Q: What does r2SCAN molecular dynamics give for one impact of a neutral 12 eV He atom on pristine Si(100) in the p(2×2) asymmetric-dimer structure (incidence ⊥ surface, top-layer Si 1.79 Å off the incident axis, another Si 0.84 Å off it at depth 1.4 Å, slab T = 0 K, depth from the top host atom (+ below, − above)) (remark: one trajectory, not a mean)?
A: The change in potential energy ΔU at t = 18.8 fs is 5.27 eV, the change in potential energy ΔU at t = 22.6 fs is 5.65 eV, the change in potential energy ΔU at t = 28.7 fs is 5.99 eV, the change in potential energy ΔU at t = 35.2 fs is 3.29 eV, the change in potential energy ΔU at t = 41.9 fs is 1.85 eV and the change in potential energy ΔU at t = 48.2 fs is 1.86 eV.